{"formula": "SnSi5C2Ge4", "sg": "#6", "xc": "PET-OMAD-S (machine-learned potential)", "softest optical mode frequency at q = 0 (negative if unstable) [cm-1]": 48.65}
{"formula": "YSc4GaN6", "sg": "#65", "xc": "PET-MAD-S 1.6 (machine-learned potential)", "softest optical mode frequency at q = 0 (negative if unstable) [cm-1]": -143.8}